PET-OMAD-S (machine-learned potential) predicts that NbP2 in C2/m, #12 has a Voigt–Reuss–Hill shear modulus of 89.24 GPa, a modulus of elasticity (Hill average) of 222.3 GPa, a Voigt-Reuss-Hill Poisson ratio ν_VRH of 0.246, a speed of sound (longitudinal, polycrystalline) of 6.951 km s⁻¹, an aggregate shear-wave velocity VS of 4.035 km s⁻¹ and a θD from elastic constants of 533.1 K.
rev-vdW-DF2 predicts that La2Rh4CoNiB2 in I4/mmm, #139 (remark: doubtful: it includes the strain energy of another functional's geometry) has a ΔEf of -0.57 eV/atom.
PET-OMAD-S (machine-learned potential) predicts that GaIn3P4 in Pmn21 has a frequency of the lowest Γ-point optical mode (negative values denote imaginary frequencies) of 50.66 1/cm.
r2SCAN predicts that CsRb2K3TeS2Se3 in P1 has a ΔEf of -1.09 eV/atom.